Q: What does SCAN+rVV10 give for ordered Hg0.4Mg0.6S0.8Se0.2 in R3m, No. 160 (+1.5% [11-20]/[0001] shear strain)?
A: The electron effective mass is 0.14 m_e.

Q: What does TASK give for RbAgPtF6 in P312, No. 149 (remark: doubtful)?
A: The electron effective mass is 6.94 m_e.

Q: What does LDA give for KScSeTe in R3m, No. 160?
A: The electron effective mass is 0.57 m_e.

Q: What does PBEsol give for BaSrGeAs2 in P21, No. 4?
A: The electron effective mass is 0.45 m_e.

Task: estimate the r2SCAN+D3(BJ) result for LiAuH2 in R-3m, No. 166.
Answer: electron effective mass 0.12 m_e

Task: estimate the SOGGA result for ordered CsHgBrI1.5Cl0.5 in Pm, No. 6 (uniaxial strain ∥ [001]: +1.6%) (remark: doubtful: the cell may not be fully relaxed).
Answer: electron effective mass 0.54 m_e

Task: estimate the PBEsol result for MgIn2HfO6 in R-3, No. 148 (uniaxial strain ∥ [1-100]: -1%).
Answer: electron effective mass 0.33 m_e

Task: estimate the PBEsol result for Li2CdGeS3Se in Cm, No. 8.
Answer: electron effective mass 0.22 m_e